With r²SCAN, we obtain for Y3SbP2 in P-3m1, no. 164 a ρλ along the worst axis of 67.4 ×10⁻¹⁶ Ω m².
With r²SCAN, we obtain for Zr4MgSc3 in P-1, no. 2 a ρλ along the worst axis of 30.3 ×10⁻¹⁶ Ω m².
Calculations on Sc2CoCuC in P4/mmm with r²SCAN yield a ρλ along the worst axis of 27.1 ×10⁻¹⁶ Ω m².
Calculations on Pd2RhFe3 in Cmmm, no. 65 with r²SCAN yield a ρλ along the worst axis of 11.0 ×10⁻¹⁶ Ω m² and a current spin polarisation P of 42 %.
With r²SCAN, we obtain for Zn4Au3Cu2 in C2/m, no. 12 a ρλ along the worst axis of 10.1 ×10⁻¹⁶ Ω m².
With r²SCAN, we obtain for Sn2AuPt9 in P4/mmm, no. 123 a ρλ along the worst axis of 15.7 ×10⁻¹⁶ Ω m².
Calculations on Zr2MnRh in P4/mmm with r²SCAN yield a ρλ along the worst axis of 8.84 ×10⁻¹⁶ Ω m² and a current spin polarisation P of 31 %.
With r²SCAN, we obtain for AlIr3Hf2 in P63/mmc, no. 194 a ρλ along the worst axis of 15.9 ×10⁻¹⁶ Ω m².
Calculations on Sr2Ag5Zn2 in P4/mmm with r²SCAN yield a ρλ along the worst axis of 17.3 ×10⁻¹⁶ Ω m².
With r²SCAN, we obtain for Ni2CaGeAs in I4mm, no. 107 a ρλ along the worst axis of 11.9 ×10⁻¹⁶ Ω m².
Calculations on AlCoPt2 in I4/mmm, no. 139 with r²SCAN yield a ρλ along the worst axis of 20.2 ×10⁻¹⁶ Ω m² and a current spin polarisation P of 65 %.
With r²SCAN, we obtain for CaBi(AsO4)2 in I-4 a ρλ along the worst axis of 72.0 ×10⁻¹⁶ Ω m².